First-principles data

We ran HSE06 on CsNa2RhCl6 [R-3] (at 8 GPa) and found that its calculated direct band gap is 3.750 eV.
We ran r²SCAN on ordered ZnSe<sub>0.2</sub>Te<sub>0.8</sub> [R3m] and found that its calculated direct band gap is 1.178 eV.
When cubic double perovskite Sr<sub>2</sub>AlTaO<sub>6</sub> (at 5 GPa) is calculated with r²SCAN, the calculated direct band gap is 4.152 eV.
We ran OFR2 on ordered Hf<sub>0.5</sub>Ti<sub>0.5</sub>Se<sub>2</sub> [C2/m] (on the lattice of HfSnSe4) and found that its calculated direct band gap is 0.225 eV.
When Ag1 Cd1 Sc1 Se3 [Cm] is calculated with HSE06, the calculated direct band gap is 2.226 eV.
When ordered NaBeAs<sub>0.25</sub>P<sub>0.75</sub> [I4mm] is calculated with HSEsol, the calculated direct band gap is 2.185 eV.
When In2AlGaB2N6 [P1] is calculated with r²SCAN, the calculated direct band gap is 2.309 eV.
When Cd2 Hg1 S2 Te1 [Imm2] (+1.5% biaxial strain in the (010) plane) is calculated with B1WC, the calculated direct band gap is 0.888 eV.
When ordered Mg<sub>0.5</sub>Cd<sub>0.5</sub>Se [R3m] (-1.2% uniaxial strain along [0001]) is calculated with r²SCAN, the calculated direct band gap is 1.884 eV.
When Sr4Sn2TeSe5 [C2/m] (on the lattice of Ca4Sn2TeSe5) is calculated with r²SCAN, the calculated direct band gap is 1.483 eV.
When Ag1 Ga1 S1 Te1 [I2<sub>1</sub>2<sub>1</sub>2<sub>1</sub>] is calculated with evGW0@r2SCAN, the calculated direct band gap is 1.628 eV.
When ordered Rb<sub>0.5</sub>K<sub>1.5</sub>NaSb [P3m1] is calculated with LC-ωPBE, the calculated direct band gap is 4.921 eV, the shear modulus (VRH average) is 10.99 GPa, the Hill-averaged Young's modulus is 27.05 GPa, the elastic stiffness coefficient c<sub>11</sub> is 36.28 GPa, the elastic stiffness coefficient c<sub>12</sub> is 10.23 GPa and the elastic stiffness coefficient c<sub>13</sub> is 7.44 GPa.
We ran PBEsol0 on Cd2 Pb1 S2 Se1 [P1] (on the lattice of Cd2HgS2Se) and found that its calculated direct band gap is 2.270 eV.
We ran LDA on Ag1 Al2 Cu1 Te4 [I-4] and found that its calculated direct band gap is 0.922 eV.
We ran optB88-vdW on Ga1 La1 Se2 [P2<sub>1</sub>] (at 1 GPa) and found that its calculated direct band gap is 0.823 eV.
When As1 Ga3 P2 [I-4m2] (-1% biaxial strain in the (001) plane) is calculated with HSE06, the calculated direct band gap is 2.259 eV, the E<sub>strained</sub> − E<sub>unstrained</sub> is 2.047 meV per atom and the half-trace of the in-plane stress tensor (compression negative) is -1.415 GPa.
We ran HSE06 on CsRb2MgBr5 [Immm] (+1.5% biaxial strain in the (100) plane, other dimensions held) and found that its calculated direct band gap is 4.932 eV.
We ran PBEsol on F6 In1 Na1 Sr1 [P312] (at 10 GPa) and found that its calculated direct band gap is 5.747 eV.
We ran optB88-vdW on Ag1 F6 Ga1 Sn1 [P312] (-3% biaxial strain in the (11-20) plane) and found that its calculated direct band gap is 2.554 eV.
When Ge1 I6 Tl1 Y1 [P312] is calculated with evGW0@r2SCAN, the calculated direct band gap is 4.306 eV.
When Ca1 N4 Si2 Zn1 [I-4] is calculated with HSE06, the calculated direct band gap is 4.412 eV.
We ran LDA on CsRbCaCl4 [I4mm] (+2.4% biaxial strain in the (001) plane) and found that its calculated direct band gap is 5.006 eV.
We ran GLLB-SC on Cl4 I2 In1 Na3 [P-1] (+2% biaxial strain in the (001) plane) and found that its calculated direct band gap is 3.872 eV.
When unstrained CdSe (hexagonal, P63mc) is measured, the band gap is 1.74 eV. When wurtzite CdSe (+2% biaxial strain in the (10-10) plane) is calculated with HSEsol, the calculated direct band gap is 1.318 eV, the E<sub>strained</sub> − E<sub>unstrained</sub> is 5.212 meV per atom and the half-trace of the in-plane stress tensor (compression negative) is 1.511 GPa.